Simulation summary

r²SCAN predicts that orthorhombic AlN5W3 [Pmn21] has a bulk modulus of 280 GPa. r2SCAN+rVV10 gives the (001) surface of CsTl3In4Se6 [C2/m] a surface energy of 0.32 J/m². HSE06 gives hexagonal Be3CaO4 [P-62c] a calculated least direct gap of 5.48 eV, a density of 2.80 g/cm³ and an energy above competing phases of 69 meV/atom. PBEsol+DMFT at 600 K with a fixed double counting, paramagnetic predicts that orthorhombic CoGaY [Pnma] (double counting: fixed, bands: pbesol, kelvin: 600) has a paramagnet's gap by DMFT of 0.0 eV, a mass enhancement by DMFT of 1.32, an electronic heat capacity coefficient γ by DMFT, per formula unit of 8.2 mJ/(mol K²), a paramagnet's largest lasting local moment along one axis by DMFT of 0.27 μB and a largest instantaneous local moment along one axis by DMFT of 1.47 μB. r²SCAN gives cubic FeRu [Pm-3m] a net magnetic moment of 0.00 μB per atom. r2SCAN+rVV10 gives CeNb2Sb4 [Cmmm] a calculated band gap of 0.00 eV. r²SCAN gives rhombohedral BaCo3Sc [R3m] a density of 4.80 g/cm³, an energy above competing phases of 427 meV/atom, a cohesive energy of 3.79 eV/atom and a states at Fermi level of 0.82 per eV per atom. r²SCAN gives orthorhombic cobalt digermanide [Cmce] a formation energy of -0.01 eV per atom. r2SCAN+U+rVV10 gives Co3ZrO5 [P21/c] a density of 5.96 g/cm³ and an energy above competing phases of 46 meV/atom. r2SCAN+U+rVV10 predicts that orthorhombic F2SeV [Pmmn] has a formation energy of -2.21 eV per atom. HSE06 predicts that Ca3Al2As4 [C2/c] has a calculated least direct gap of 1.69 eV. PBEsol gives cubic Al2CMn3 [P4132] a density of 5.94 g/cm³ and a states at Fermi level of 0.55 per eV per atom. r²SCAN predicts that orthorhombic CoPd11ScTi3 [Amm2] (remark: the magnetic order is undecided) has a largest atomic moment of 1.84 μB, a magnetisation of 0.07 T, a size of the spin polarisation at Fermi level of 60 % and a lead of parallel spins over the best other order of 2 meV per magnetic atom. r²SCAN predicts that monoclinic MnN3V5 [Cm] has a largest atomic moment of 2.68 μB, a magnetisation of 0.00 T, a size of the spin polarisation at Fermi level of 0.00 % and a lead of parallel spins over the best other order of -28 meV per magnetic atom. HSE06 fit to orders gives triclinic C2CuMnO6 [P-1] (transition: Curie) a mean-field Curie temperature by the fit to orders in HSE06 of 59 K, a Curie-Weiss temperature by the fit to orders in HSE06 of -31 K, a magnon bandwidth by the fit to orders in HSE06 of 36 meV and a spin-wave stiffness by the fit to orders in HSE06 of 28 meV Å². r2SCAN+U gives orthorhombic Be2MnO3 [Pna21] a shear modulus of 89 GPa and a Young's modulus of 230 GPa. r²SCAN gives tetragonal Ba2CoN [I4/mcm] a formation energy of -0.42 eV per atom. r²SCAN gives monoclinic N21Sc8Ti10 [Cm] a density of 4.41 g/cm³, an energy above competing phases of 61 meV/atom, a cohesive energy of 6.46 eV/atom and a states at Fermi level of 0.08 per eV per atom. r²SCAN predicts that monoclinic Ga5HfO3 [P21/c] (spin-unpolarized) has a formation energy of -1.59 eV per atom. r²SCAN gives the tetragonal Cd3Cr8GeS16 (103) surface [P-4m2] (remark: may be polar) a surface energy of 0.78 J/m². r2SCAN+rVV10 predicts that FePdSnGeS4 [P21] has a net magnetic moment of 0.00 μB per atom. r²SCAN gives the (211) surface of NbWO4 [I41md] a surface energy of 1.55 J/m². r2SCAN+rVV10 gives tetragonal phosphonium bromide [P4/nmm] a net magnetic moment of 0.00 μB per atom. r²SCAN predicts that monoclinic IrMoNiSi2 [P21/m] has a formation energy of -0.56 eV per atom. r²SCAN predicts that CoSnSi2 [P-3m1] has a density of 5.99 g/cm³, an energy above competing phases of 80 meV/atom, a cohesive energy of 4.55 eV/atom and a states at Fermi level of 0.39 per eV per atom. r²SCAN predicts that orthorhombic Mg3N3Sc [Pnma] has a formation energy of -1.04 eV per atom. r²SCAN gives Ho4Ga2AlSi2 [C2/m] (remark: 4f moments left out; the magnetic order is undecided) a largest atomic moment of 0.06 μB, a magnetisation of 0.03 T, a size of the spin polarisation at Fermi level of 10 % and a lead of parallel spins over the best other order of 1 meV per magnetic atom. r2SCAN+rVV10 predicts that CdSnAs2 [R-3m] has a bulk modulus of 75 GPa. r²SCAN predicts that hexagonal MoN4TiZn2 [P63/mmc] has a calculated band gap of 0.00 eV. r²SCAN gives La2Mg3N4 [I4/mmm] a formation energy of -0.96 eV per atom. r²SCAN predicts that LaMnFeCrN4 [P21/c] has a volume of 12.2 Å³ per atom. r²SCAN gives monoclinic Sn5SrZn [Cc] a density of 5.47 g/cm³, an energy above competing phases of 90 meV/atom and a cohesive energy of 2.98 eV/atom.